First-principles data

crystal & space group & method & bulk modulus K [GPa] \\
\hline
Ca2Zr7O16 & R-3 & r2SCAN & 184 \\